Computed values

Task: estimate the HSE06-D3(BJ) on r2SCAN+rVV10 geometries result for a bilayer of GaSe-type GaInS2 (S-Ga-In-S from the bottom) on PtSe2 in AbC BccB stacking (sites lettered from the bottom, anions in capitals, strained to a common lattice) (remark: not checked against measurements; sensitive to the layer spacing, which this method didn't relax).
Answer: energy relative to AbC AbbA stacking 18.59 meV per unit cell

Q: What does r2SCAN give for N vacancy close to the GaN(1-100)/Si3N4 interface (1.3 Å into the amorphous Si3N4 from interface 2, at a site bonded to 3 Si) (remark: one site in one model; the glass itself may hold the carrier; the defect moves or rebonds away from this site; not converged with the cell's size; the same calculation in HSE06 missed its lab check)?
A: The energy of the +3/+1 transition level relative to the valence-band edge of GaN is 1.37 eV.

Q: What does r2SCAN give for oxygen interstitial in low-density a-InGaZnO4 with a density of 5.24 g cm⁻³ (at a site where it rests at charge 0 as a peroxide ion, with O bonded to Ga at 1.91 Å, Ga at 1.95 Å, and O bonded to In at 2.17 Å) (remark: a learned potential made the glass; not checked against measurements, and a related check on crystals missed; a single hole may be bound too weakly; one site in one model; a lower form of another sort isn't counted)?
A: The (2-/-) level's depth below the conduction band minimum is 1.26 eV and the (2-/-) level relative to the valence band maximum is 0.20 eV.

Task: estimate the PBE0-D3(BJ)/SMD//B3LYP-D4 result for H2PO4⁻-mediated Al–O bond cleavage in the Al(OH)2(H2O)-OSi(OH)3 cluster model of aluminum silicate in aqueous solution (3 further explicit waters, etchant at 1 mol/L, an alternative to the lowest path found, a path on which the metal first binds the new group) (remark: this method missed its lab check; the metal has fewer neighbors than in many solids, so may react far more easily than its film; the metal may hold too few waters; ωB97M-V's barriers on metals are below measured ones; forms with a further bridge, which can be much lower, were left out).
Answer: Gibbs energy of activation at 25 °C taken as the largest increase from the reactants or any preceding minimum 48.0 kJ/mol

Q: What does r2SCAN+rVV10 give for the band of the antisymmetric Si-O stretch of OH bonded to Si (one mode per cell) at the reacting site before the step Si-O-H* + HfCl4 → Si-O-HfCl3* + HCl (earlier: SiCl4 binds at O-H and loses Cl as HCl, then H2O replaces the grafted group's Cl with OH, releasing HCl (three times)) on α-cristobalite SiO2(101) surface with 4.9 single silanol groups per nm² (1.6 nm² cell)?
A: The mean internuclear distance r of the bonds taking part in the stretch is 1.623 angstrom and the bond-projected interatomic force constant in Cartesian coordinates is 28.0 eV/Å².

Task: estimate the RPBE//rev-vdW-DF2 result for the elementary step acac* + CH3OH* -> Hacac* + CH3O* on the Ir(100) surface (Hacac: acetylacetone (enol), acac: acetylacetonate) (remark: not checked against measurements).
Answer: reaction energy with each species adsorbed separately -0.10 eV

Task: estimate the HSE06 result for N on O's site in HfSiO4 [I41/amd] (net spin 0 μB at charge +5 and 1 μB at charge +4, in a metastable form at charge +4) (remark: it has rearranged away from the named sites; the same atoms are lower as another defect; a lower electronic state was found; an unsure charge correction; one vibration describes it poorly; such values missed their lab check).
Answer: mean number of phonons emitted (Huang–Rhys factor) on relaxing in charge state +5 from the charge +4 geometry 54, effective vibrational energy ħΩ of the charge +5 state along the +5/+4 configuration coordinate 64 meV, mean number of phonons emitted (Huang–Rhys factor) on relaxing in charge state +4 from the charge +5 geometry 6.8, effective vibrational energy ħΩ of the charge +4 state along the +5/+4 configuration coordinate 57 meV and PL band width W(0 K) for electron capture by the +5 state 0.41 eV

Q: What does ωB97M-V//r2SCAN+rVV10 give for the etch reaction LiF(s) + PEt3(g) → LiF(PEt3)(g) of bulk solid LiF [Fm-3m] (remark: only r2SCAN+rVV10 has a lab check's verdict)?
A: The overall reaction energy, normalized per atom removed is 2.18 eV.

Task: estimate the ωB97M-V//ωB97X-D3(BJ) result for the gas-phase ligand exchange Si(OCH3)4 + Zn(C2H5)2 → Si(CH2CH3)(OCH3)3 + Zn(C2H5)(CH3O).
Answer: Eckart tunneling correction factor for the highest transition state at 100 °C 1, Eckart tunneling correction factor for the highest transition state at 200 °C 1, Eckart tunneling correction factor for the highest transition state at 300 °C 1 and Eckart tunneling correction factor for the highest transition state at 400 °C 1

Q: What does r2SCAN give for diffusion of the pair of substitutional W and a vacancy on Al sites along the Σ5 (310)[001] symmetric tilt grain boundary in CsCl-type RhAl (remark: not checked against measurements; not relaxed in its magnetic state)?
A: The point-defect segregation energy from bulk RhAl (negative if exothermic) is -1.30 eV.

Q: What does r2SCAN give for the Hf-Si pair (HfLa–SiLa) in hexagonal lanthana [P-3m1] (charge +2, at a 4-fold site of O, C1 but nearly Cs symmetry, local vibrational mode: the 4th highest of 4 found about its light atoms) (remark: its lab check passed, but had no case like this)?
A: The change in harmonic wavenumber when the defect's silicon-28 atom is replaced by silicon-30 is -5.9 1/cm.

Task: estimate the rev-vdW-DF2//r2SCAN+rVV10 result for the reaction Sn* + 4 F* + PMe3(g) → Sn vacancy + SnF4(PMe3)(g) at a top Sn atom (originally bonded to 5 O and 1 F) on rutile SnO2(110) fluorinated to a coverage of 9.3 F atoms/nm² (1.29 nm² cell) (remark: not checked against measurements; sensitive to the slab's thickness).
Answer: overall reaction energy, normalized per atom removed 3.27 eV

Q: What does ωB97X-D3(BJ) give for the bimolecular gas-phase exchange WH(O)F3 + BH3 → WH2(O)F2 + BH2F?
A: The new W–H bond length in the first product is 1.69 angstrom, the Mayer bond index for the W-H bond formed in the first product is 0.95, the first product's Hirshfeld charge on tungsten is 0.80 e, the new B–F bond length in the second product is 1.32 angstrom, the second-product Mayer bond order for the newly created B–F bond is 1.21 and the q_Hirshfeld(B) in product 2 is 0.26 e.

Task: estimate the DD-PBE0 on HSE06 geometries result for the Ge-Ti pair (GeAl–TiAl) in aluminum nitride (AlN) (charge +1, spin 1/2, about Cs symmetry, nucleus: Ti with 4 N at 1.95 to 2.11 Å, part of the defect and with the most spin).
Answer: net unpaired spin inside the atomic Voronoi polyhedron 0.866 electrons

Q: What does DD-RSH-CAM give for La on Ga's site in Ga3AlP4 [P-43m] (an ordered alloy)?
A: The d_min(La–P), q = +1 is 2.72 angstrom, the La off-site displacement, q = +1 is 0.59 angstrom, the d_min(La–P), q = 0 is 2.74 angstrom and the La off-site displacement, q = 0 is 0.14 angstrom.

Task: estimate the r2SCAN-D4/SMD//B3LYP-D4 result for the aqueous cleavage of the Si-O bond of Si(OH)3-OH by water (helped by NH3) (3 further explicit waters, etchant at 1 mol/L, associative path) (remark: this method missed its lab check).
Answer: Gibbs energy of activation at 25 °C taken as the largest increase from the reactants or any preceding minimum 58.0 kJ/mol and log10 of the Eyring rate constant per bond (s⁻¹) at 25 °C and 1 M etchant 2.6

Q: What does HSE06 give for an O atom (bonded to 3 Al at 1.83 to 1.87 Å; 2.4 Å from the defect's centre; 4.7 Å into the amorphous Al2O3 from the interface) at an O vacancy (charge +2; 3.7 Å into the amorphous Al2O3 from the interface) in a stack of amorphous Al2O3/amorphous SiO2 heterostructure (remark: one small model of the interface; includes a wider rearrangement of the stack)?
A: The IAO-derived net atomic charge q(O) in the ground state is -0.89 e.

Task: estimate the r2SCAN+rVV10//rev-vdW-DF2 result for (CH3)3CNH2* → CH3C(CH2)(CH3)NH2* + H* on Ru(0001) precovered with 4.9 C2H5/nm² (1.02 nm² cell) (remark: the same calculation in rev-vdW-DF2 missed its lab check on clean surfaces' barriers; the layer has a lower arrangement that the search missed; the layer rearranges into a higher form than its reference, and a lower one may exist; the search may have missed a lower arrangement of the layer).
Answer: ETS(covered) − ETS(clean), both relative to the gas phase 1.14 eV

Q: What does r2SCAN+rVV10 give for GaN(0001) with OH on three of every four top Ga atoms and H2O on the fourth, with adsorbed C2H4 (coverage 0.95 per nm², intact) (remark: the slab has an unscreened polarization field; the surface is metastable, as it has a lower form)?
A: The E_def,surf is 0.03 eV, the adsorbate distortion energy is 0.00 eV, the interaction energy of the strained adsorbate and surface in the distortion/interaction analysis is -0.32 eV, the dispersion component of the adsorption energy from the nonlocal correlation functional is -0.14 eV, the change in zero-point energy upon adsorption is 0.03 eV and the highest adsorbate harmonic frequency is 3225 1/cm.

Task: estimate the r2SCAN+rVV10 result for Pd ad-cluster of 4 atoms on Al(111) (lowest form found, unreacted with the surface) (remark: this method missed its lab check; a larger cell may hold a lower, longer shape; rests on an intact structure that is metastable against reacting with the surface).
Answer: energy gain per atom on clustering of isolated adatoms (positive if clustering is favourable) 0.19 eV, binding energy of one atom to the rest of the adsorbed cluster, relative to an isolated adatom (positive if bound) 0.29 eV, per-atom atomisation energy of the adsorbed cluster into gas-phase atoms, leaving the clean slab 4.78 eV and fragmentation energy into adsorbed clusters of 2 and 2 atoms 0.41 eV

Q: What does r2SCAN give for an In atom (with a share of the trapped electrons; neighbours O at 2.13, 2.18, 2.31, 2.39 and 2.46 Å; nearest metal Zn at 2.77 Å; 3.63 Å from the defect) at interstitial H (charge -1; as a hydroxyl; nearest metals Zn at 2.4 Å, Zn at 2.4 Å, Zn at 2.5 Å, Zn at 2.8 Å and In at 2.9 Å) in amorphous In-Ga-Zn oxide (In:Ga:Zn = 1:1:2) (remark: not checked against measurements; a learned potential made the glass; it may ionize in a larger cell; metals trap two of the electrons, and in HSE06 such forms are almost never as stable as charge +1; includes a lasting rearrangement of the glass; without the cell's charged background, about 0.2 eV higher per unit of positive charge; with the core hole its sign may differ)?
A: The In 1s binding energy shift without final-state effects, relative to the In average in the defect-free film is -0.08 eV and the initial-state contribution to the In 1s binding energy shift, referenced to the same atom with no defect present is 0.20 eV.

Q: What does LAK with a full core hole on r2SCAN geometries give for an O atom (neighbours Ga at 1.94 Å (which has 4 O), Ga at 1.95 Å (4 O), Ga at 2.17 Å (5 O), In at 2.25 Å (5 O)) in amorphous In-Ga-O with In:Ga = 1:1 (defect-free, quenched sample 8, 1 eV broadening, energy scale calibrated to ZnO's measured peak) (remark: not checked against measurements; a learned potential made the glass)?
A: The O K-edge absorption intensity at the top of peak 1 of 2 (as a cross section) is 1.56 Mb and the O K-edge XAS peak cross-section (peak 2 of 2) is 0.81 Mb.

Q: What does DD-r2SCAN give for an O interstitial (O_i) in cubic yttria [Ia-3] (net spin 0 μB at charge +2 and 1 μB at charge +1) (remark: the carrier changes its orbital on the way; one vibration describes it poorly; the host also self-traps holes; such barriers missed their lab check, and real ones can be far lower)?
A: The classical hole capture barrier at charge +1 from the configuration coordinate diagram is 1.33 eV.

Q: What does rev-vdW-DF2 give for interstitially dissolved O in the subsurface region of CoSi2(110) terminated by Co and Si (the most weakly bound atom of an adsorbed layer of 4.9 O atoms/nm² (4 per cell), with the others left on the surface, most stable site up to 2.15 Å deep) (remark: a whole plane shifted sideways, so it may depend on the slab's size)?
A: The ν_min(O) (lowest of 3 modes, fixed host) is 270 1/cm, the second lowest of the three O normal-mode frequencies in a rigid host is 626 1/cm and the O local vibrational mode (LVM) frequency, highest of three, host frozen is 664 1/cm.

Q: What does r2SCAN+rVV10 on rescaled r2SCAN geometries give for the bound O–vacancy pair, with the vacancy on the N site, in AlTi2N [P63/mmc] (O next to 6 Ti, including the vacancy's formation, O taken from H2O with release of H2, removed N referred to the pure element) (remark: not checked against measurements)?
A: The dissolution energy neglecting zero-point vibrations is 1.25 eV and the ZPE-corrected solution energy (ZPE from r2SCAN) is 1.03 eV.

Q: What does r2SCAN give for GaAlAs2 (P-4m2) with Te on 1.56% of the As sites (3.4×10²⁰ cm⁻³) (ordered alloy, periodic array of neutral dopants, at the undoped r2SCAN lattice, no spin-orbit coupling) (remark: the same calculation in HSE06 missed its lab check)?
A: The electron optical mass parallel to c for the rigid-band host at equal carrier concentration is 0.337 m0 and the optical effective mass perpendicular to the c axis (undoped host, rigid bands, same electron concentration) is 0.254 m0.

Q: What does PBEsol on r2SCAN geometries give for H on an interstitial site at the deformation-type I2 stacking fault on (0001) in hafnium (Hf) [P63/mmc] (remark: not checked against measurements)?
A: The segregation energy for the most stable site in the planar fault, with negative values meaning binding is -0.292 eV.

Q: What does LAK ΔSCF on r2SCAN geometries give for amorphous In-Zn-O with In:Zn = 2:1 (defect-free, quenched sample 3) (remark: such values missed their lab check; a learned potential made the glass)?
A: The shift in the average binding-energy separation (O 1s minus In 3d) with respect to crystalline In2O3 is -0.13 eV and the shift in the average binding-energy separation (O 1s minus Zn 2p) with respect to crystalline ZnO is -0.45 eV.

Q: What does RPBE//rev-vdW-DF2 give for the reaction Si2Cl6* → SiCl2SiCl3* + Cl* on Si-terminated IrSi(011) (axes b < a < c) precovered with 10.2 P per nm² (1.57 nm² cell) (remark: the surface itself rearranges; the layer rearranges into a higher form than its reference, and a lower one may exist; an adsorbed state may be short-lived; the saddle has no imaginary mode on a rigid slab; DFT didn't follow the whole path)?
A: The Ea of the reverse step, with the products adsorbed apart as the reference is 0.67 eV.

Q: What does r2SCAN+rVV10 on rev-vdW-DF2 geometries give for an ordered monolayer of the carboxylic acid C5H10O2 (R-COOH → RCOO* + ½ H2, R = butyl) on bare WC(0001), ending in W (4.55 molecules per nm², 1 per cell) (remark: this kind of calculation missed its lab check; such changes were mostly too negative; a carboxylate has bent over, and binds through its carbon too)?
A: The work function shift ΔΦ on coating is -0.86 eV.

Task: estimate the r2SCAN+rVV10 result for a free-standing (001) film of 6 cation layers cut from monoclinic (P21/c) Hf0.5Zr0.5O2 (Hf and Zr in alternate planes, with 3 H2O taken up on each face per 27 Å² cell) (remark: not checked against measurements; some molecules are loosely bound and turn easily; sensitive to the arrangement of H).
Answer: eff. coordination no., cation layer 6 from the higher-vacuum-level side 7.1

Q: What does HSE06 give for N on Si's site near the interface of SiO2 on Si0.75Ge0.25(001) strained to Si (8.1 Å into the Si0.75Ge0.25 from interface 1) (remark: one site in one model; this method missed its lab check)?
A: The energy of the +1/0 transition level relative to the valence-band edge of Si0.75Ge0.25 is 0.14 eV and the energy of the 0/-1 transition level relative to the valence-band edge of Si0.75Ge0.25 is 0.52 eV.